Calculated properties

When Zn substituting for Ru at the Σ5 (310)[001] symmetric tilt grain boundary in RuAl with the CsCl structure (substituting for Ru 0.6 Å from the boundary plane, one solute atom per 0.84 nm²) is calculated with r2SCAN meta-GGA (remark: not checked against measurements), the segregation energy from a substitutional site in bulk RuAl (negative if bound) is 0.41 eV.
We ran r2SCAN meta-GGA on Si in place of Ru at the RuAl(110) / TiN(111) (N-terminated) coincidence interface (substituting for Ru 0.7 Å from the interface plane, one solute atom per 1.64 nm², matched at 13:21 surface cells, rotated by 11.3°, TiN strained by 1.7% and -1.2%) (remark: not checked against measurements; an idealized interface, with no sites tried inside the TiN) and found that its segregation energy from a substitutional site in bulk RuAl (negative if bound) is -1.20 eV.
When Cl substituting for Al at the coincidence interface of RuAl(110) with Ti(0001) (one solute atom per 1.26 nm², matched at 10:18 surface cells, rotated by 5.3°, Ti strained by -2.2% and -4.2%) is calculated with r2SCAN meta-GGA (remark: not checked against measurements; an idealized interface, with no sites tried inside the Ti), the segregation energy from a substitutional site in bulk RuAl (negative if bound) (most stable site) is -1.23 eV.
When Cl substituting for Al at the metastable form of the coincidence interface of RuAl(110) with O-terminated α-quartz SiO2(0001) (one solute atom per 1.26 nm², matched at 10:6 surface cells, rotated by 0°, SiO2 strained by 1.1% and -1%) is calculated with DFT (PBEsol) (remark: not checked against measurements; an idealized interface, with no sites tried inside the SiO2; the partner has distorted; the clean interface may be only metastable; the interface was relaxed in a higher electronic state; the solute relaxes over 1 Å off that site), the segregation energy from a substitutional site in bulk RuAl (negative if bound) (most stable site) is -3.66 eV.
We ran r2SCAN meta-GGA on Cl in place of Ru at the RuAl(110) / TaN(0001) (WC-type, Ta-terminated) coincidence interface (substituting for Ru 0.7 Å from the interface plane, one solute atom per 1.51 nm², matched at 6:10 surface cells, rotated by 24.7°, TaN strained by 1.6% and -0.5%) (remark: not checked against measurements; an idealized interface, with no sites tried inside the TaN) and found that its segregation energy from a substitutional site in bulk RuAl (negative if bound) is -0.46 eV.
We ran r2SCAN meta-GGA on Si substituting for Ru at the coincidence interface of RuAl(110) with Si-terminated 3C-SiC(111) (substituting on the most compressed Ru site, one solute atom per 1.64 nm², matched at 13:20 surface cells, rotated by 16.1°, SiC strained by 0.8% and -1.3%) (remark: not checked against measurements; an idealized interface, with no sites tried inside the SiC; the host has moments that may be an artifact) and found that its segregation energy from a substitutional site in bulk RuAl (negative if bound) is 0.16 eV.